- rock-salt magnesium sulfide: PBEsol calculated lowest direct band-gap energy E_dir 3.709 eV
- CaMg2Sb2 [P-3m1], -0.5% uniaxial strain along [11-20]: LDA calculated lowest direct band-gap energy E_dir 1.345 eV
- tungstenite (tungsten disulfide) [P63/mmc], [11-20] axis strained uniaxially by -0.75%: HSE06@PBE calculated lowest direct band-gap energy E_dir 2.322 eV; vs observed: unstrained WS2 (P63/mmc): smallest direct gap 1.98 eV (300 K, A exciton transition energy, exciton binding not added)
- MoSSe, two-dimensional (2D) nanosheet, biaxial strain ε∥ = +1%: r²SCAN calculated lowest direct band-gap energy E_dir 1.541 eV